First-principles data

## BiIn₃S₆Sb₂ (No. 8)
rVV10 results
hole effective mass (harmonic mean over directions): 0.342 m₀
highest Γ-point phonon frequency of the simulation cell: 231.2 cm⁻¹
ΔE_mix vs. R3m InBiS₂ and R3m InSbS₂: -0.884 meV atom⁻¹

## AgSb₃ (No. 166), (101̄0)-oriented surface, 12.1 Å film
DFT-HSE06 results
computed band gap: 0.00 eV

## Cu₂Ga₂MgSc (No. 164), V_Mg⁰, 36-atom cell, from the pure elements
SevenNet-l3i5 (machine-learned potential) results
energy of formation: 1.47 eV

## AgCu₂ (No. 151), (0001)-oriented surface, 13.0 Å film
AM05 results
remark: doubtful
E_vac − EF: 4.57 eV

## ordered Ga₀.₂Al₀.₈P₀.₄Sb₀.₆ (No. 8)
rev-vdW-DF2 results
remark: doubtful: it includes the strain energy of another functional's geometry
E_f: -0.30 eV per atom

## Mg₂Pd₄Sc₃, (0001)-oriented slab, about 9 Å thick (on the ordered crystal's own axes)
HSEsol results
computed band gap: 0.00 eV

## SnZn3S4 (P-43m)
DFT (LDA) results
E_f: -0.63 eV per atom

## Y6RuGa2 (P-62m)
DFT-PBEsol results
B0: 65 GPa

## CuIrRu (No. 129), (100)-oriented surface, 10.7 Å film
r²SCAN+D3(BJ)-ATM results
density of states N(E) averaged over approximately EF ± 0.2 eV: 0.892 states/eV per atom

## LuCuAs2 (P4/nmm), Au substituting for Cu, 1 in 8
DFT-PBEsol results
density of states N(E) averaged over approximately EF ± 0.4 eV: 0.255 states/eV per atom

## ZrPd3 (I4/mmm), neutral Zr-on-Pd antisite (site 2 of 2), 32-atom cell, Zr-rich
DFT-HSE06 results
remark: doubtful: it includes the strain energy of another functional's geometry
energy of formation: -0.18 eV

## B₆CeCo₁₂ (No. 166), B_Co⁰ (3-fold site), 38-atom cell, from the pure elements
DFT-r2SCAN results
remark: doubtful: it includes the strain energy of another functional's geometry
energy of formation: 1.09 eV

## Ag₂Al₇La₂Sr (No. 12), Hᵢ⁰, 36-atom cell, from the pure elements
OFR2 results
remark: doubtful: it includes the strain energy of another functional's geometry
energy of formation: 0.00 eV

## AlAs₂In₂Sb (No. 8), (010)-oriented surface, 8.6 Å film
DFT-r2SCAN results
electron affinity (EA): 3.79 eV

## Hf2NiAl3 (R-3m), neutral Ni vacancy, 24-atom cell
vdW-DF3-opt2 results
density of states N(E) averaged over approximately EF ± 0.4 eV: 0.840 states/eV per atom

## F₂KNO (No. 62), (100)-oriented surface, 10.3 Å film
DFT-r2SCAN results
electron affinity (EA): 3.52 eV

## skippenite (Bi₂Se₂Te) (No. 166), S_Se, 1 in 14
PBEsol+D3(BJ) results
remark: doubtful: it includes the strain energy of another functional's geometry
energy of substitution: -0.14 eV

## Cl₂I₄Rb₂Th (No. 12), V_Cl⁰, 36-atom cell
DFT-r2SCAN results
largest atomic shift in the host crystal: 0.159 Å

## LuNaO₂ (No. 166), (101̄0)-oriented surface, 9.5 Å film
DFT-HSE06 results
computed smallest valence-to-conduction band gap at the same k-point: 1.513 eV

## platinum ditelluride (PtTe₂) (No. 186), two-dimensional structure, 1 layer
rVV10 results
VBM depth below vacuum: 4.86 eV

## cobalt distannide (CoSn₂) (No. 140), Ta_Co, 1 in 8
DFT-PBEsol results
energy of substitution: 0.69 eV

## Cd₂SeTe₂Zn (No. 156), I_Te (site 3 of 4), 1 in 16
DFT-r2SCAN results
energy of substitution: 0.84 eV

## BaSrBiSbO6 (R3)
DFT-r2SCAN results
unit-cell parameter a: 6.049 Å
c-axis length: 14.47 Å

## ordered SrRhGe₀.₅Si₀.₅ (No. 99), K_Sr (next to 4 Rh and 4 Si), 1 in 8
DFT-r2SCAN results
density of states N(E) averaged over approximately EF ± 0.4 eV: 0.498 states/eV per atom